[Boltzmann equation in the hybrid HSE06] tetragonal Ca2HgCdSe4 (space group I-42m, no. 121), temperature: 300: mean lattice thermal conductivity at 300 K by the Boltzmann equation in HSE06 = 1.45 W/(m K), lattice thermal conductivity in its worst direction at 300 K by the Boltzmann equation in HSE06 = 0.97 W/(m K), ratio of the best direction's lattice thermal conductivity to the worst's at 300 K by the Boltzmann equation in HSE06 = 1.74, mean width of the phonons, as a share of their frequency, at 300 K by the Boltzmann equation in HSE06 = 3.10 %, share of the lattice thermal conductivity that is tunnelling between modes at 300 K by the Boltzmann equation in HSE06 = 8.00 %
[Boltzmann equation in the hybrid HSE06] γ-Ca2SiO4, temperature: 300: mean lattice thermal conductivity at 300 K by the Boltzmann equation in HSE06 = 6.87 W/(m K), lattice thermal conductivity in its worst direction at 300 K by the Boltzmann equation in HSE06 = 4.98 W/(m K), ratio of the best direction's lattice thermal conductivity to the worst's at 300 K by the Boltzmann equation in HSE06 = 1.65, mean width of the phonons, as a share of their frequency, at 300 K by the Boltzmann equation in HSE06 = 1.48 %, share of the lattice thermal conductivity that is tunnelling between modes at 300 K by the Boltzmann equation in HSE06 = 6.03 %
[Boltzmann equation in the hybrid HSE06] stannite-type CuZn2GaSe4, temperature: 300: mean lattice thermal conductivity at 300 K by the Boltzmann equation in HSE06 = 8.51 W/(m K), lattice thermal conductivity in its worst direction at 300 K by the Boltzmann equation in HSE06 = 8.16 W/(m K), ratio of the best direction's lattice thermal conductivity to the worst's at 300 K by the Boltzmann equation in HSE06 = 1.13, mean width of the phonons, as a share of their frequency, at 300 K by the Boltzmann equation in HSE06 = 1.40 %, share of the lattice thermal conductivity that is tunnelling between modes at 300 K by the Boltzmann equation in HSE06 = 2.00 %
[Boltzmann equation in the hybrid HSE06] cubic Zn2Ge3O8 (space group P4332, no. 212), temperature: 300: mean lattice thermal conductivity at 300 K by the Boltzmann equation in HSE06 = 11.87 W/(m K), lattice thermal conductivity in its worst direction at 300 K by the Boltzmann equation in HSE06 = 11.87 W/(m K), ratio of the best direction's lattice thermal conductivity to the worst's at 300 K by the Boltzmann equation in HSE06 = 1.00, mean width of the phonons, as a share of their frequency, at 300 K by the Boltzmann equation in HSE06 = 1.45 %, share of the lattice thermal conductivity that is tunnelling between modes at 300 K by the Boltzmann equation in HSE06 = 4.47 %